Computed values

| compound | functional | remark | ΔrH(298 K) [kJ/mol] |
|---|---|---|---|
| gas-phase reaction Ta(NtBu)(NMe2)3 → Ta(NtBu)H(NMe2)2 + MeN=CH2 | CCSD(T)//PBE0-D3(BJ) | not checked against measurements | 183.6 |